Calculated properties

Cu in #225, large monolayer-high island on the (100) surface, no reconstruction, equilibrium shape at 0 K from the energies of steps running along [010] and [011] / RPBE on rescaled PBEsol geometries (remark: the same calculation in r2SCAN+rVV10 missed its lab check) / island perimeter fraction of [010]-oriented steps: 6 %